Calculated properties

bond-breaking step MoCl2* → MoCl* + Cl* on nitrogen-precovered molybdenum (110), 7.1 N nm⁻², 1.12 nm² cell / optB88-vdW//rev-vdW-DF2 (remark: this method puts whole depositions too far uphill; the layer rearranges into a higher form than its reference, and a lower one may exist) / ΔE of reaction with adsorbates at infinite separation -0.23 eV
the reaction CH4* → CH3* + H* on Ru(10-11) / rev-vdW-DF2 (remark: not checked against measurements) / ΔE of reaction with adsorbates at infinite separation -0.69 eV